Calculated properties

HSE06@PBE run on SnSi5 (space group I-4m2) finished: calculated bandgap energy = 0.8 eV